First-principles data

TaOsP (space group Pnma)
functional: PET-MAD-S 1.6 (machine-learned potential)
remark: without LO-TO splitting
highest zone-center phonon frequency: 416 cm-1

AsCrRh (space group P6̄2m, No. 189), 120° magnetically ordered state
functional: DFT-LDA
remark: doubtful
energy relative to the parallel start: -77.51 meV per Cr atom

Cu₃Ga₂Ni₃ (space group Pmmm, No. 47)
functional: r2SCAN meta-GGA
bulk modulus: 178 GPa

HfO₈Zr₃ (space group C2/m, No. 12)
functional: PET-OMat-S (machine-learned potential)
volume: 13.0 Å³/atom